compound; space group; measured; method; remark; calculated VBM–CBM gap [eV]
MnFe2Co3; P4/mmm; -; hybrid DFT (HSE06); -; 0.00
K5NaO2Br2; Amm2; -; hybrid DFT (HSE06); -; 2.50
CaGaGe3; P21/m; -; DFT (r2SCAN); -; 0.00
CaSnSe2; R-3m; -; hybrid DFT (HSE06); -; 1.44
Li3Ce3HfS8; R-3m; -; hybrid DFT (HSE06); -; 2.50
BaRh2AsP; I4mm; -; hybrid DFT (HSE06); -; 0.00
strontium dioxide; I4/mmm; -; GW (G0W0@r²SCAN); -; 5.92
MnCu6Zn; P-6m2; -; DFT (r2SCAN); -; 0.00
Ca2U2O7; P-1; -; hybrid DFT (HSE06); -; 2.82
HfZr2Zn6; P6/mmm; -; DFT (r2SCAN); -; 0.00
UV3O10; P-1; -; hybrid DFT (HSE06); -; 2.29
CrIrBr6; C2; -; hybrid DFT (HSE06); -; 2.34
CaTbCuSe2S; Cmcm; -; hybrid DFT (HSE06); 4f levels left out; 1.79
Bi4O5I2; P21; optical gap 2.18 eV (monoclinic, previously reported value); hybrid DFT (HSE06); -; 3.20
CsLa(CO3)2; C2/c; -; hybrid DFT (HSE06); -; 6.08
CaYCuTeS2; Cmcm; -; hybrid DFT (HSE06); -; 1.29
Nb3OBr7; P3m1; -; hybrid DFT (HSE06); -; 1.54
Na3Sc2SbTe6; C2/m; -; hybrid DFT (HSE06); -; 1.97
ScMgSn; P63/mmc; -; DFT (r2SCAN); -; 0.00
K3PrTm2Se6; C2/m; -; hybrid DFT (HSE06); 4f levels left out; 2.70
Rb2ZnCrS4; Fddd; -; hybrid DFT (HSE06); -; 2.35
Rb2AgNp3S8; P1; -; hybrid DFT (HSE06); -; 0.82
La2Ni3PdSb4; P-4m2; -; hybrid DFT (HSE06); -; 0.00
Tl8HgO4; C2/m; -; hybrid DFT (HSE06); -; 0.11